First-principles data

- monoclinic ZrO2 [P21/c], La on Zr's site next to Sc on Zr's site, charge -1, spin 1/2, about C1 symmetry, nucleus: Zr with 7 O at 2.02 to 2.37 Å, 2.09 Å from the atom with the most spin: HSE (remark: this charge is never the stable one; the isotropic part is numerically unsure by about 3 MHz; the isotropic part lacks core polarization) isotropic ⁹¹Zr hyperfine coupling a 14.7 MHz